Simulation summary

r2SCAN+rVV10 predicts that (H₃O)Br·H₂O (space group P2₁/c, monoclinic) has a pressure derivative of the band gap of 132 meV/GPa, a calculated V(dE_g/dV) of -2.15 eV, a calculated direct-gap volume deformation potential a_V of -2.15 eV and a bulk modulus under hydrostatic loading of 16.3 GPa.